Calculated properties

According to r2SCAN+rVV10, Cl8 Nb1 Sn2 (space group C2/m) has a formation energy from the elements of -1.36 eV atom⁻¹. According to r2SCAN+rVV10, Br4 Cs1 Ge1 K1 (space group I4mm) has an absolute value of eQV_zz/h at the potassium nucleus of 1.38 MHz, a highest-frequency K NQR line of 0.692 MHz, an electric field gradient V_zz at Ge of -0.181 ×10²¹ V/m², an electric field gradient asymmetry η at the germanium nucleus of 0.00, an absolute value of eQV_zz/h at the germanium nucleus of 0.858 MHz and a highest-frequency Ge NQR line of 0.143 MHz. According to r2SCAN, Ni3 W1 (space group Pmmn) has a reflectance at a wavelength of 450 nm of 63 %, a reflectance at a wavelength of 550 nm of 62 %, a reflectance at a wavelength of 633 nm of 61 % and a reflectance at a wavelength of 650 nm of 61 %. According to r2SCAN, Bi2 Pd9 V1 (space group P4/mmm) has a formation energy from the elements of -0.23 eV atom⁻¹.